Simulation summary

| formula | case | method | remark | result |
|---|---|---|---|---|
| dehydrated a-SiO₂ (1.4 free OH nm⁻², strained and exposed Si) | reaction RuO4 → RuO4* (with its Ru=O added across a bond of the surface's Si, which opens), supercell area of 1.45 nm² | r²SCAN+rVV10 | not checked against measurements; one patch of a glass that a learned potential made; the slab has a lower form | energy of the adsorbed products relative to the separated reactants -1.03 eV |
| the reaction cyclo[C(CCH)CHCH(O)CHCHCH]* + O* → cyclo[C(CC)CHCH(O)CHCHCH]* + OH* on Mo(111) | - | optB88-vdW//rev-vdW-DF2 | not checked against measurements | energy change of the surface reaction, each species adsorbed on its own 0.02 eV |
| Cl–H bond cleavage in adsorbed HCl, leaving Cl* and H*, on Mo₃Si(110) with Si termination | - | RPBE//rev-vdW-DF2 | not checked against measurements | energy change of the surface reaction, each species adsorbed on its own -0.72 eV |
| CH₂C(a) → CHC(a) + H(a) on the Ir(211) facet | - | optB88-vdW//rev-vdW-DF2 | not checked against measurements | energy change of the surface reaction, each species adsorbed on its own -0.48 eV |
| δ-Ni₂Si(100) (axes b < a < c), Ni-terminated: cyclo[C(CH₂CH₃)(SiI₂)CHCHCHCH]* → cyclo[C(CH₂CH₃)(SiI)CHCHCHCH]* + I* | - | r²SCAN+rVV10//rev-vdW-DF2 | not checked against measurements | energy change of the surface reaction, each species adsorbed on its own -0.74 eV |
| transfer of one hydrogen atom from adsorbed CH₃CH₂C to the Mo/N-terminated β-Mo₂N(001) surface to leave adsorbed CH₃CHC | - | rev-vdW-DF2 | not checked against measurements | energy change of the surface reaction, each species adsorbed on its own -0.17 eV |
| SiIN(CH₃)₂* → N(CH₃)₂* + SiI* on the Si-terminated TiSi(210) surface (b < c < a) | - | optB88-vdW//rev-vdW-DF2 | not checked against measurements | energy change of the surface reaction, each species adsorbed on its own 0.61 eV |
| RuO₂* → RuO* + O* on the Al-terminated RuAl(100) surface | - | optB88-vdW//rev-vdW-DF2 | this method puts whole depositions too far uphill | energy change of the surface reaction, each species adsorbed on its own -0.05 eV |
| surface step AlI₃* + CoCl₂* → AlClI₃* + CoCl* on the Al/Co-terminated (110) face of CoAl | - | rev-vdW-DF2 | this method puts whole depositions too far uphill; an adsorbate has partly split; the program warned about an electronic state | energy change of the surface reaction, each species adsorbed on its own 0.51 eV |
| the reaction Al(CH3CH(CH2)CH3)Cl* → Al(CH3CH(CH2)CH3)* + Cl* on Al/Ni-terminated NiAl(110) | - | rev-vdW-DF2 | this method puts whole depositions too far uphill | energy change of the surface reaction, each species adsorbed on its own 0.43 eV |
| reaction Zr(N(CH3)2)2(Cp)* → Zr(N(CH3)2)2* + (Cp)* on Si-terminated ZrSi2(021) (axes c < a < b) | - | RPBE//rev-vdW-DF2 | this method puts whole depositions too far uphill | energy change of the surface reaction, each species adsorbed on its own 0.34 eV |
| β-Si₃N₄(0001) surface terminated with 6.0 Si-H and 6.0 NH groups per nm² | reaction Si-H* + SiMe3(NMe2) → Si-SiMe3* + HNMe2 (SiMe3(NMe2) = (dimethylamino)trimethylsilane), supercell area of 1.50 nm² | HSE06-D3(BJ)//r²SCAN+rVV10 | not checked against measurements | energy of the adsorbed products relative to the separated reactants -0.18 eV; energy of the separated products relative to the separated reactants 0.31 eV; by-product desorption energy 0.49 eV |
| amorphous HfO2 with 6.7 OH per nm² | reaction O-H* + RuO4 → O-RuO3(OH)*, 1.19 nm² cell | HSE06-D3(BJ)//r²SCAN+rVV10 | not checked against measurements; one patch of a glass that a learned potential made | energy of the adsorbed products relative to the separated reactants 0.31 eV |
| clean Si(001)-(2×1) apart from the reaction site | reaction SiHCl* → Si* + HCl(g) (elimination from an adsorbed fragment; the group's Cl leaves with one of its own H atoms) bridging the two atoms of one dimer (Si and Si), surface supercell of 2.36 nm² | RPBE//r²SCAN+rVV10 | not checked against measurements | overall reaction energy, products separated 2.09 eV |
| CH₃C(O)O(a) → CH₂C(O)O(a) + H(a) on the Co(0001) facet | - | optB88-vdW//rev-vdW-DF2 | not checked against measurements | energy change of the surface reaction, each species adsorbed on its own 0.63 eV |
| TiN(100) (clean surface) | reaction MoOF4 → MoOF3* + F* at a full inhibitor layer of butanethiol (bound by BuSH → C4H9S* + ½ H2; 5.6 per nm²), supercell area of 1.78 nm² | rev-vdW-DF2//r²SCAN+rVV10 | not checked against measurements; other bonds change too; the inhibitors move aside, over an unknown barrier; the reference layer relaxed to a lower form | energy of the adsorbed products relative to the separated reactants -0.97 eV |
| the reaction HN(CH3)2* → N(CH3)2* + H* on Si-terminated tetragonal MoSi2(112) precovered with 14.5 Si per nm² | 1.24 nm² cell | optB88-vdW//rev-vdW-DF2 | not checked against measurements; the surface itself rearranges; the layer rearranges into a higher form than its reference, and a lower one may exist; the layer is metastable | energy change of the surface reaction, each species adsorbed on its own -0.69 eV |
| surface reaction Si(CH₃)₃_ads → Si(CH₃)₂_ads + CH₃_ads over Ni(111) | - | optB88-vdW//rev-vdW-DF2 | not checked against measurements | energy change of the surface reaction, each species adsorbed on its own -0.11 eV |
| carbon-depositing step COH* → OH* + C* on the (211) face of rhodium | - | r²SCAN+rVV10//rev-vdW-DF2 | not checked against measurements; the slab's lower magnetic state isn't used | energy change of the surface reaction, each species adsorbed on its own -0.74 eV |
| the reaction CH3NCH2O* → CH3NCHO* + H* on Cu(111) | - | r²SCAN+rVV10//rev-vdW-DF2 | not checked against measurements | energy change of the surface reaction, each species adsorbed on its own -0.74 eV |
| Si₀.₅Ge₀.₅(100)(2×1) at 1 ML H coverage (one H on each dimer atom) | reaction SiH3Me → SiH2Me* + H* (opening one of the surface's Si-Ge bonds; SiH3Me = methylsilane), supercell area of 1.22 nm² | HSE06-D3(BJ)//r²SCAN+rVV10 | not checked against measurements; one random arrangement of the alloy | energy of the adsorbed products relative to the separated reactants -0.42 eV |
| surface step CH₃C(C)CH₂* + O* → CH₃C(C)CH* + OH* on the (0001) face of ruthenium | - | rev-vdW-DF2 | not checked against measurements | energy change of the surface reaction, each species adsorbed on its own 0.49 eV |
| elementary step SiCl₂I* → SiCl₂* + I* at the Co/Si-terminated (100) surface of CoSi | - | optB88-vdW//rev-vdW-DF2 | not checked against measurements | energy change of the surface reaction, each species adsorbed on its own 0.19 eV |
| a-Zr₂Al₂O₇ | reaction Al-O + H2O → Al-OH + H-O of one molecule with one Al-O bond, one reaction site chosen for a low transition state: 1.81 Å bond, attacked Al 5-fold coordinated by O, leaving O linked to 1 Al and 2 Zr, making angles of 101° and 125° with the bond | rev-vdW-DF2 on r²SCAN+rVV10 geometries | the same calculation in r2SCAN+rVV10 missed its lab check on reaction energies; a learned potential made the glass; other bonds change too; the search is unsure in glasses with a metal; the attacked bond doesn't fully break | ΔE_rxn (vs. free molecule + empty glass, negative = favourable) 0.08 eV |